DFT results

Task: estimate the r2SCAN meta-GGA result for an In atom (bonded to 5 O at 2.04 to 2.28 Å) in a-InGaZnO (In:Ga:Zn = 1:2:1) (no defects, quench #3) (remark: such values missed their lab check, which had only other elements; a learned potential made the glass).
Answer: quadrupole coupling C_Q of ¹¹⁵In 253 MHz and field-gradient asymmetry η 0.52

Task: estimate the harmonic transition-state theory on optB88-vdW//rev-vdW-DF2 result for the Si3H8* → SiH3SiHSiH3* + H* step on ruthenium/silicon-terminated CsCl-type RuSi(110) (remark: the same calculation in rev-vdW-DF2 missed its lab check on barriers; the surface itself rearranges; it probably has a faster way to split).
Answer: log10 of the reaction probability per collision from the gas (300 °C) 0.0

Q: What does scalar-relativistic MP2 give for the V + Ru system (two neutral atoms in free space) (lowest electronic state found, relative to the separated-atom limit) (remark: not checked against measurements; less sure, as one determinant describes the pair poorly)?
A: The interaction energy (1.8 Å apart) is -3.761 eV.

Q: What does r2SCAN+rVV10 give for the reaction Si-CH3 + HCl → Si-Cl + CH4 of one molecule with one Si-CH3 bond in organosilicate glass (SiCOH) with one methyl group to three Si (modelled as Si30C10O55H30) (at one 1.84 Å bond picked for a low transition state, with the attacked Si bonded to 3 O and 1 C, and the leaving C to 3 H and 1 Si at angles of 111°, 111° and 111° to the bond) (remark: the glass is a bond-switching model)?
A: The zero-point correction to the energy of the molecule beside the bond before it reacts (relative to the free gas and the empty glass) is 0.06 eV, the zero-point correction to the transition-state energy (relative to the free gas and the empty glass) is 0.06 eV and the zero-point correction to the reaction energy (from the free gas and the empty glass, with the by-product removed to the gas) is 0.08 eV.